Calculated properties

r2SCAN+rVV10 run on HfBaOx glass (Hf:Ba = 92:8) (remark: a learned potential made the glass) finished: density = 9.142 g/cm³, Young's modulus = 143 GPa, mean coordination of the cations = 6.63, mean bond length = 2.184 Å, formation energy = -3.72 eV/atom
a learned potential run on Mg-Si-O-N glass (cation ratio Mg:Si = 50:50, N/(N+O) = 0.21) finished: density = 2.766 g/cm³, number density = 82.96 atoms/nm³, mean coordination of the cations = 4.397
r2SCAN+rVV10 run on HfAlSiTaOx glass (Hf:Al:Si:Ta = 51:23:21:5) (remark: a learned potential made the glass) finished: density = 6.611 g/cm³, Young's modulus = 129 GPa, mean coordination of the cations = 5.38, mean bond length = 1.967 Å, formation energy = -3.39 eV/atom
r2SCAN+rVV10 run on InSnGeOx glass (In:Sn:Ge = 78:17:5) (remark: a learned potential made the glass) finished: density = 6.787 g/cm³, Young's modulus = 116 GPa, mean coordination of the cations = 5.72, mean bond length = 2.136 Å, formation energy = -1.79 eV/atom